{"formula": "Y5ScSb6", "sg": "C2/m", "case": "+1.5% biaxial strain in the (001) plane", "xc": "vdW-DF", "near-Fermi-level density of states (DOS, window half-width ≈ 0.4 eV) [states/eV per atom]": 0.161}
{"formula": "VSn3Se8", "sg": "P-3m1", "xc": "LDA", "near-Fermi-level density of states (DOS, window half-width ≈ 0.4 eV) [states/eV per atom]": 0.354, "spin polarization ratio near the Fermi energy [%]": 57.53, "largest on-site spin moment [Bohr magnetons]": 1.342}
{"formula": "MgHf4TiNi6", "sg": "Imm2", "case": "+0.5% biaxial strain in the (001) plane", "xc": "PBEsol", "near-Fermi-level density of states (DOS, window half-width ≈ 0.4 eV) [states/eV per atom]": 0.792, "elastic strain energy [meV atom⁻¹]": 0.409, "average of the two in-plane principal stresses (tension taken as positive) [GPa]": 0.980}
{"formula": "Nb6Cr5Ni", "sg": "Immm", "xc": "r2SCAN", "near-Fermi-level density of states (DOS, window half-width ≈ 0.4 eV) [states/eV per atom]": 0.905, "Hill-averaged shear modulus GH [GPa]": 64.20, "Hill Young's modulus EH [GPa]": 174.8, "νH": 0.362, "speed of sound (longitudinal, polycrystalline) [km s⁻¹]": 5.979, "transverse acoustic velocity vT in polycrystalline form [km s⁻¹]": 2.784}
{"formula": "YMn2SnSi", "sg": "I4mm", "xc": "MVS", "near-Fermi-level density of states (DOS, window half-width ≈ 0.4 eV) [states/eV per atom]": 0.612, "largest on-site spin moment [Bohr magnetons]": 3.217}
{"formula": "Ir21B6Sn2", "sg": "Fm-3m", "xc": "r2SCAN", "near-Fermi-level density of states (DOS, window half-width ≈ 0.4 eV) [states/eV per atom]": 0.632}
{"formula": "AuSnSb", "sg": "P-43m", "xc": "LDA", "remark": "doubtful", "near-Fermi-level density of states (DOS, window half-width ≈ 0.4 eV) [states/eV per atom]": 0.327}
{"formula": "Fe2Ir3", "sg": "C2/m", "case": "spins up-up-down", "xc": "r2SCAN", "near-Fermi-level density of states (DOS, window half-width ≈ 0.4 eV) [states/eV per atom]": 0.900, "spin polarization ratio near the Fermi energy [%]": -8.28, "largest on-site spin moment [Bohr magnetons]": 3.119}
{"formula": "Ba3V2O7", "sg": "I4/mmm", "case": "spins ferromagnetic", "xc": "SCAN+rVV10", "near-Fermi-level density of states (DOS, window half-width ≈ 0.4 eV) [states/eV per atom]": 0.317, "spin polarization ratio near the Fermi energy [%]": 97.45, "largest on-site spin moment [Bohr magnetons]": 1.040}
{"formula": "Zr4Ag3Pd5Sn4", "sg": "P-43m", "xc": "MS2", "near-Fermi-level density of states (DOS, window half-width ≈ 0.4 eV) [states/eV per atom]": 0.330}
{"formula": "In7NSb6", "sg": "R3m", "xc": "PBEsol", "near-Fermi-level density of states (DOS, window half-width ≈ 0.4 eV) [states/eV per atom]": 0.151}
{"formula": "TiCo6Ge6", "sg": "P6/mmm", "case": "-2.25% uniaxial strain along [0001]", "xc": "HSE06", "near-Fermi-level density of states (DOS, window half-width ≈ 0.4 eV) [states/eV per atom]": 0.231}
{"formula": "HfZrTiVS8", "sg": "P2/m", "xc": "LDA", "near-Fermi-level density of states (DOS, window half-width ≈ 0.4 eV) [states/eV per atom]": 0.369, "spin polarization ratio near the Fermi energy [%]": 54.69, "largest on-site spin moment [Bohr magnetons]": 0.958}
{"formula": "Mg2Ge2P3As", "sg": "Amm2", "case": "P1 order with 50% unlike pairs", "xc": "LDA", "near-Fermi-level density of states (DOS, window half-width ≈ 0.4 eV) [states/eV per atom]": 0.224}
{"formula": "RePt3S8", "sg": "C2/m", "xc": "SOGGA", "near-Fermi-level density of states (DOS, window half-width ≈ 0.4 eV) [states/eV per atom]": 0.365}
{"formula": "Ti5Se6Te4", "sg": "P-3m1", "xc": "rVV10", "near-Fermi-level density of states (DOS, window half-width ≈ 0.4 eV) [states/eV per atom]": 0.527, "Hill-averaged shear modulus GH [GPa]": 19.38, "Hill Young's modulus EH [GPa]": 49.01, "elastic tensor component C11 [GPa]": 89.28, "elastic tensor component C12 [GPa]": 24.40, "elastic tensor component C13 [GPa]": 18.00}